Simulation summary

| Compound | Symmetry | Functional | Result |
|---|---|---|---|
| AuKH₂ | Pnma | r²SCAN | hole mass (along a) 3.5 m_e; hole mass (along b) 4.8 m_e; hole mass (along c) 12 m_e |
| Cu₃Na₂Ge₄O₁₂ | P1̄ | r2SCAN+U | nearest neighbours (Ge–O) 1.72 Å; nearest neighbours (Cu–O) 1.93 Å; nearest neighbours (Na–O) 2.28 Å |
| NbCoRbSe₃ | P2₁/m | r²SCAN | hole mass (along b) 0.95 m_e; hole mass (along [101]) 14 m_e |
| AuMgSc | P6₃/mmc | r²SCAN | states at Fermi level with spin-orbit coupling 0.53 per eV per atom |
| Ga₂AuRhCa | P4/nmm | r²SCAN | theoretical band gap 0.00 eV |
| Sn₃InPd₄Y₂ | P4̄m2 | r²SCAN | interband ε2 (3 eV) 9.2; interband ε2 (5 eV) 6.2 |
| Pu₂CeLiS₄ | P2/m | r²SCAN | theoretical band gap 0.00 eV |
| Zn₂NpO₁₀P₂ | C2/m | r2SCAN+U | mean Bader charge (Zn) 1.46 e; mean Bader charge (Np) 3.00 e; mean Bader charge (P) 3.89 e; mean Bader charge (O) -1.37 e |
| BaPdGaAl | R3m | r²SCAN | states at the Fermi level per eV per atom of its element (Ba 5d) 0.83; states at the Fermi level per eV per atom of its element (Pd 4d) 0.23; states at the Fermi level per eV per atom of its element (Ga 4s) 0.042; states at the Fermi level per eV per atom of its element (Ga 4p) 0.57; states at the Fermi level per eV per atom of its element (Al 3p) 0.52 |
| CuZn5 | Amm2 | r²SCAN | reflectance (450 nm) 75 %; reflectance (550 nm) 69 %; reflectance (633 nm) 67 %; reflectance (650 nm) 66 % |
| Bi₅Rh₃Ba₂ | Ibam | r2SCAN+rVV10 | theoretical band gap 0.00 eV |
| Ac₂OC₂N₄ | C2/c | r2SCAN shifted to the HSE06 gap | refractive index at long wavelengths 2.01; electronic permittivity 4.05; refractive index at 589 nm 2.05; birefringence at long wavelengths 0.311; birefringence at 589 nm 0.340; Abbe number 34 |